Within RPBE//rev-vdW-DF2, the surface dissociation step CHNH* + * → CNH* + H* on Al/Co-terminated CoAl(110) is found to have an energy barrier for the surface reaction from the adsorbed initial state of 1.04 eV.
Within HSE06 on r2SCAN geometries, a Ga atom (neighbours O at 1.86, 1.86 and 1.87 Å; H at 1.53 Å; nearest metal Zn at 2.88 Å; 1.53 Å from the defect) at interstitial H (charge -1; as H on metal; nearest metals Ga at 1.5 Å, Ga at 2.3 Å, Zn at 2.5 Å, Zn at 3.0 Å and Ga at 3.1 Å) in non-crystalline In–Ga–Zn oxide with [In]:[Ga]:[Zn] = 1:1:4 (remark: such values missed their lab check; a learned potential made the glass; usually not the lowest form at this charge) is found to have a C_Q(⁷¹Ga) of -24.5 MHz and a quadrupolar asymmetry parameter η_Q of 0.22.
Within rev-vdW-DF2//r2SCAN+rVV10, the reaction In* + F* + CH3OH(g) → In(OCH3)* + HF(g) at a top In atom (originally bonded to 6 F) on InF3(01-12) slab (1.17 nm² surface cell) (remark: not checked against measurements) is found to have a reaction energy of the ligand's uptake of 0.07 eV.
Within DD-PBE0 on r2SCAN geometries, an interstitial Cu in organosilicate glass (SiCOH) with CH2 making up a quarter of the inter-silicon bridges (charge state 0, ground-state site in each structural model, averaged over models) (remark: not checked against measurements; the glass is a bond-switching model) is found to have an insertion energy relative to an isolated Cu atom of 0.21 eV.